DFT results

According to PBEsol, BaGaGeH (P3m1) has a calculated E<sub>gap</sub> of 0.17 eV.